First-principles data

SiMe3Cl adsorbed on amorphous InGaZnO4 with 6.9 OH per nm², coverage 0.86 per nm², intact | RPBE-D3//r²SCAN+rVV10 (remark: not checked against measurements; partly dissociated, with a bond stretched by over 18%; one small patch, and a learned potential made the glass; the surface is metastable, as it has a lower form; at best metastable, as a reacted form is lower in r2SCAN+rVV10) | adsorption energy E_ads (negative = exothermic): -0.52 eV